Calculated properties

According to harmonic transition-state theory on RPBE//rev-vdW-DF2, the reaction RuO(cymene)* → RuO* + cymene* on Ru(0001) (cymene: p-cymene) (remark: only an estimate, as no saddle converged) has a log10 of the rate constant of the forward reaction in s⁻¹ at 200 °C of -5.1, a log10 of the rate constant of the forward reaction in s⁻¹ at 300 °C of -1.9, a log10 of the rate constant of the forward reaction in s⁻¹ at 400 °C of 0.4 and a log10(k_rev/s⁻¹) at 300 °C, per site at unit coverages of 0.4.
According to harmonic transition-state theory on optB88-vdW//rev-vdW-DF2, the ring-opening step cyclo[CCCH(O)CHCHCH]* -> CHCHCHCCCHO* on the Mo(110) surface (remark: the same calculation in rev-vdW-DF2 missed its lab check on barriers) has a log10 of the rate constant of the forward reaction in s⁻¹ at 200 °C of 4.6, a log10 of the rate constant of the forward reaction in s⁻¹ at 300 °C of 6.2, a log10 of the rate constant of the forward reaction in s⁻¹ at 400 °C of 7.3 and a log10(k_rev/s⁻¹) at 300 °C of -1.4.